| Crystal | Case | Method | Remark | Result |
|---|---|---|---|---|
| (101) surface of α-cristobalite SiO2 with 4.9 Q³ silanols per nm² | reaction O-Zr(NEtMe)3* + H2S → O-Zr(NEtMe)2(SH)* + HNEtMe (co-reactant's ligand exchange; following O-H* + Zr(NEtMe)4 → O-Zr(NEtMe)3* + HNEtMe; the grafted Zr is bonded to one O and one OH of the surface), computational cell spanning 1.63 nm^2 | RPBE//r2SCAN+rVV10 | r2SCAN+rVV10 missed its lab check on barriers | E_a from an intermediate 0.73 eV; ΔE_TS (vs. separated reactants) 0.34 eV; reverse activation energy from an intermediate 1.09 eV; overall activation energy (maximum energy increase from any state to any later state, including desorption) 0.73 eV |
| Si(111), with one H on each top Si atom | etch step (*Si)3Si(CH3) + HF(g) → (*Si)2SiF(CH3) + *SiH (HF breaking the Si-Si back bond), 1.15 nm² cell | r2SCAN+rVV10 | this method missed its lab check on barriers; a lower path may exist | reaction barrier measured from the adsorbed initial state 1.97 eV; ΔE_TS vs. isolated reactants 1.80 eV; E_a,rev 2.01 eV |
| otherwise clean GaAs(110) | reaction AsH2C(CH3)3(g) + Cl* → AsHC(CH3)3* + HCl(g) (exchange with a surface group; the molecule's H atom bonds to the surface group's Cl atom, and the rest of the molecule stays on the surface) at a surface Ga atom, a neighbouring As bears H, 1.35 nm² cell | HSE06-D3(BJ)//r2SCAN+rVV10 | not checked against measurements; no saddle was found | activation energy with respect to the adsorbed reactant 1.91 eV |
| F/Si0.5Ge0.5(100)-(2×1) at a coverage of one F on each dimer atom | etch step F2(g) → F (on a further Ge and a further Ge) + F (on the site's neighbour Ge), with the surface's Ge-Ge parted (the first reaction of F2 near the Si-Ge back bond of (*Ge)(*GeF)(*Si)SiF), near the site: one Ge that starts bonded to Si at 2.39, Ge at 2.44, Ge at 2.44 and Ge at 2.45 Å, 1.22 nm² cell | HSE06-D3(BJ)//r2SCAN+rVV10 | r2SCAN+rVV10 missed its lab check on barriers; another bond may react more easily; one random arrangement of the alloy | reaction barrier measured from the adsorbed initial state 0.12 eV; ΔE_TS vs. isolated reactants 0.06 eV; E_a,rev 4.43 eV; overall activation barrier ΔE‡ (largest uphill difference between any state and a subsequent one) 0.12 eV |
| a-MgSiO3 | reaction Mg-O + H2 → Mg-H + H-O of one molecule with one Mg-O bond, single 2.01 Å bond chosen for low E_TS, 4 O around the attacked Mg, 1 Si and 3 Mg around the leaving O, whose other bonds make 88°, 91° and 122° with this one | r2SCAN+rVV10 | barely checked against measurements; a learned potential made the glass; other bonds change too; probably about 0.2 eV too low, to judge by coupled cluster on molecules; the search is unsure in glasses with a metal; a higher saddle may lie on the way | barrier to reaction from the molecule's energetically most favourable state beside the bond 0.84 eV |
| clean GaAs(110) | reaction PH3(g) → PH2* + H* (dissociative adsorption; PH2 goes to the Ga atom and H to the Sb atom) at two bonded surface atoms (bare Ga and bare Sb), 1.35 nm² cell | ωB97M-V//r2SCAN+rVV10 | r2SCAN+rVV10 missed its lab check on barriers | activation energy with respect to the adsorbed reactant 1.75 eV; energy of the transition state above the separated reactants 0.98 eV; E_a,rev 0.86 eV |
| hydroxylated α-Al2O3(0001), with 15.3 bridging OH per nm² | reaction O-H* + O-In(OH)2* → (O)2In(OH)* + H2O (condensation; following O-H* + InMe3 → O-InMe2* + CH4 and then O-InMe2* + H2O → O-InMe(OH)* + CH4 and then O-InMe(OH)* + H2O → O-In(OH)2* + CH4; the grafted In is bonded to one O and two OH of the surface), computational cell spanning 1.37 nm^2 | HSE06-D3(BJ)//r2SCAN+rVV10 | not checked against measurements | reaction barrier 0.78 eV; backward activation energy from the adsorbed product complex 0.13 eV; overall activation energy (maximum energy increase from any state to any later state, including desorption) 1.32 eV |
| chlorine-passivated Ge(100)-2×1 surface with one chlorine atom on each dimer atom | etch step (*Ge)2(*GeCl)GeCl + Br2(g) → (*Ge)2GeBrCl + *GeBrCl (Br2 breaking the Ge-Ge dimer bond), lateral cell size: 1.28 nm² | RPBE//r2SCAN+rVV10 | r2SCAN+rVV10 missed its lab check on barriers; a lower path may exist | reaction barrier measured from the adsorbed initial state 1.15 eV; ΔE_TS vs. isolated reactants 1.28 eV; E_a,rev 0.77 eV |
| InN(0001) with co-adsorbed H on surrounding sites | reaction InCH3(g) + NH2* → NH(InH(CH3))* (insertion in a surface bond) at a surface In atom, 3/4 ML H, with an H-terminated In neighbour, 1.30 nm² supercell | RPBE//r2SCAN+rVV10 | not checked against measurements; a higher saddle may lie on the way; the path was followed in a higher electronic state; the surface rearranged as it relaxed | activation energy with respect to the adsorbed reactant 2.20 eV; energy of the transition state above the separated reactants 0.51 eV; E_a,rev 0.65 eV |
| β-Si3N4(0001) surface with 6.0 NH2 groups and 6.0 NH groups per nm² | etch step (*N)2SiF2 + HCl(g) + NH3(g) → (*N)SiClF2 + *NH + NH3(g) (HCl breaking the Si-N back bond, with NH3 as the proton's relay; once the site has reacted with 1 HF; the site also has a dative bond to *NH2), lateral cell size: 1.50 nm² | HSE06-D3(BJ)//r2SCAN+rVV10 with a ωB97M-V cluster correction | r2SCAN+rVV10 missed its lab check on barriers; a higher saddle may lie on the way; other bonds change too; the saddle covers only a later part of the step | reaction barrier measured from the adsorbed initial state 2.87 eV; ΔE_TS vs. isolated reactants 1.31 eV |
| hydroxylated rutile SnO2(110), with 4.7 terminal OH and 4.7 bridging OH per nm² | reaction O-H* + SiH3(NiPr2) → O-SiH3* + HNiPr2 (first ligand exchange), 1.29 nm² cell | rev-vdW-DF2//r2SCAN+rVV10 | r2SCAN+rVV10 missed its lab check on barriers; a higher saddle may lie on the way; a lower path may exist; other bonds change too; sensitive to the slab's thickness | activation energy with respect to the adsorbed reactant 0.14 eV; energy of the transition state above the separated reactants -0.40 eV; overall activation energy, largest rise from any state to a later one, with desorption included 0.14 eV |
| amorphous AlOF | ligand transfer F* + HCOOH → HCOO* + HF, which hands HCOO to a top Al atom (originally bonded to 4 F and 2 O), in-plane supercell area: 1.39 nm2 | HSE06-D3(BJ)//r2SCAN+rVV10 | r2SCAN+rVV10 missed its lab check on barriers; a higher saddle may lie on the way; one site of one small amorphous model; other bonds change too; the barrier may be largely the molecule's release from another site; the starting site has a lower form | reaction barrier with respect to the adsorbed reactant 2.32 eV |
| LiF (100) surface | ligand transfer F* + PCl3 → Cl* + PFCl2, which hands Cl to a top Li atom (originally bonded to 5 F), in-plane supercell area: 1.18 nm2 | ωB97M-V//r2SCAN+rVV10 | r2SCAN+rVV10 missed its lab check on barriers; the products lie above the transition state; the saddle covers only part of the step | reaction barrier with respect to the adsorbed reactant 1.55 eV; ΔE_TS (relative to the separated reactants) 1.13 eV |
| clean GaP(001)-2×4 with mixed dimers | reaction PH2C(CH3)3(g) → PHC(CH3)3* + H* (dissociative adsorption; PHC(CH3)3 goes to the Ga atom and H to the P atom) at the two atoms of one dimer (bare Ga and bare P), 2.36 nm² cell | HSE06-D3(BJ)//r2SCAN+rVV10 | r2SCAN+rVV10 missed its lab check on barriers | ΔE‡ relative to the adsorbed reactants 1.12 eV; ΔE_TS (vs. separated reactants) -0.09 eV; E_a,rev 1.06 eV |
| clean AlN(10-10) surface | reaction Ga(CH3)3(g) → Ga(CH3)2* + CH3* (dissociative adsorption; Ga(CH3)2 goes to the N atom and CH3 to the Al atom) at two top atoms that face each other across a trough (bare Al and bare N), 1.23 nm² simulation cell | r2SCAN+rVV10 | this method missed its lab check on barriers; a higher saddle may lie on the way; the saddle covers only a later part of the step; the saddle may be that of another motion | activation barrier relative to the start of the reaction pathway 0.06 eV; energy of the transition state above the separated reactants -2.04 eV |